{"compound": "low-cristobalite SiO₂ (101) facet terminated by single silanols at 4.9/nm²", "system": "surface O atom (bonded to Si, and to Zn of the adsorbate; 0.3 Å below the adsorbate-free surface's top heavy atom) beside the adsorbed product of the step O-ZnMe* + H → O-Zn(CH2)* + H2 (earlier: ZnMe2 binds at O-H and loses Me as CH4), θ = 0.61 nm⁻²", "method": "HSE06 ΔSCF on r2SCAN+rVV10 geometries", "remark": "its lab check passed, but had no case like this; the product may have lower forms", "O 1s BE (vs. E_vac of the adsorbate-free surface, one-point calibration to experiment) [eV]": 536.69, "O 1s chemical shift referenced to the substrate's own O 1s line [eV]": -1.26}
{"compound": "amorphous ternary oxide containing indium and gallium in a mole ratio of 1 to 5", "system": "Ga atom (neighbours O at 1.79, 1.83, 1.84 and 1.86 Å; nearest metal Ga at 2.71 Å; 2.2 Å from the defect) at an O vacancy (charge +2; the missing O was bonded to 1 In and 2 Ga; nearest metals Ga at 2.2 Å, Ga at 2.4 Å, Ga at 2.8 Å, Ga at 2.8 Å and In at 2.9 Å)", "method": "r²SCAN", "remark": "such values missed their lab check; a learned potential made the glass", "nuclear quadrupole coupling constant C_Q of ⁷¹Ga [MHz]": -12.2, "electric field gradient asymmetry parameter": 0.81}
{"compound": "bare Ru(0001)", "system": "band of the Mo-F stretch of F bonded to Mo and Ru (the higher in wavenumber of 2 such; one mode per cell) at the reacting site after the step MoF6 → MoF5* + F*, 1.0 nm² cell", "method": "rev-vdW-DF2", "remark": "not checked against measurements; the product may have lower forms", "infrared intensity per cell for polarization perpendicular to the surface [km/mol]": 7.6}
{"compound": "CH3CNH adsorbed on Pt(111)", "method": "r2SCAN+rVV10//rev-vdW-DF2", "remark": "the same calculation in rev-vdW-DF2 missed its lab check", "formation energy E_f with respect to gaseous CH₄, NH₃ and H₂ [eV]": 1.36}
{"compound": "cubic diamond (C)", "system": "oxygen-magnesium pair (OC–MgC), most stable configuration of each charge state", "method": "DD-r2SCAN", "relaxation volume of the defect with charge -1, electron chemical potential at the VBM [Å3]": 12.3, "charge-state -1 relaxation volume, Fermi level pinned to the conduction band edge [Å3]": 11.4, "lower bound over defect orientations of the formation energy change per unit tensile biaxial strain in the (001) plane, charge -1, Fermi level at VBM [meV/%]": -723, "upper bound over defect orientations of the formation energy change per unit tensile biaxial strain in the (001) plane, charge -1, Fermi level at VBM [meV/%]": -479, "lowest slope of formation energy vs. tensile strain among defect orientations, uniaxial stress along [110], charge -1, Fermi level at the valence band maximum [meV/%]": -432, "max. dE_f/dε over orientations (uniaxial stress ∥ [110], tensile ε > 0, q = -1, EF = E_VBM) [meV/%]": -222}
{"compound": "Aurivillius-phase SrBi2Ta2O9", "space_group": "Cmc21", "system": "Ir on Sr's site, in the growth that favours it most, with chemical potentials relative to the elements of 0 eV for Ir and -5.83 eV for Sr", "method": "r2SCAN with HSE06 band edges", "remark": "not checked against measurements", "defect formation energy of the +3 charge state for EF at the valence band edge [eV]": -2.01, "defect formation energy of the +2 charge state for EF at the valence band edge [eV]": -0.91, "defect formation energy of the +1 charge state for EF at the valence band edge [eV]": 0.72, "defect formation energy of the 0 charge state for EF at the valence band edge [eV]": 3.38, "defect formation energy of the -1 charge state for EF at the valence band edge [eV]": 5.87, "defect formation energy with EF halfway between the VBM and CBM [eV]": 2.61}
{"compound": "wurtzite GaN co-doped with Be (12.5% of cation sites) and Ti (12.5% of cation sites)", "system": "zero stress, one Ga₃₆Be₆Ti₆N₄₈ SQS supercell, best unconstrained minimum-energy path found for switching 48 f.u.", "method": "HSE06 on r2SCAN+rVV10 geometries", "calculated energy gap (at the transition state) [eV]": 2.76}
{"compound": "polar orthorhombic (Pca21) HfO2 with La on 12.5% of the cation sites and compensating vacancies on 3.12% of the O sites, with the dopants filling adjacent cation planes in turn, normal to the polar phase's a axis", "system": "stress-free, Hf28La4O62 cell, uniform polarization reversal with the polar and spacer layers swapping roles", "method": "r2SCAN+rVV10", "remark": "not checked against measurements", "ΔEsw (switching barrier) [meV per formula unit]": 80.0, "energy difference between the reversed and initial states at fixed dopant positions [meV per formula unit]": 48.1, "½ΔP on switching, c-axis component [μC/cm2]": 43.7}